With DFT-HSE06, we obtain for Zn2FeWO6 [P1] a calculated minimum direct energy gap of 2.06 eV and a calculated SOC-corrected band gap of 1.99 eV. With DFT-r2SCAN, we obtain for Ba₂Cu₂ThS₅ [C2/m, #12] a single-crystal elastic constant C46 of 5.0 GPa.